First-principles data

compound & symmetry & functional & result \\
\hline
LiGeSi3As4 & #8 & r2SCAN+rVV10 & G 19 GPa; elastic modulus 46 GPa \\
Hf2OsAl3 & #194 & r²SCAN & calculated density 10.43 g/cm³; formation energy ΔE_cp relative to the most competing phases -49 meV per atom; atomisation energy per atom 5.91 eV per atom; total DOS at the Fermi energy 0.58 per eV per atom \\
ScNi3 (11-20) surface & #166 & r²SCAN & E_surf 2.2 J/m² \\
Cu2Pa4O11 & #15 & r²SCAN & magnetic moment 0.0 μB per atom \\
CuAg7In24As16Se16 & #111 & HSEsol & calculated E_gap 0.5 eV \\
Sr3AlN3 & #14 & r2SCAN+rVV10 & formation energy from the elements -1.1 eV per atom \\
Sn2GeO6 & #150 & HSE & calculated smallest direct gap 3.46 eV; calculated band gap with SOC 3.46 eV; calculated density 6.86 g/cm³; formation energy ΔE_cp relative to the most competing phases 13 meV per atom \\
Co2Sn13 & P-1 & r²SCAN & volume per atom 26 Å³ per atom \\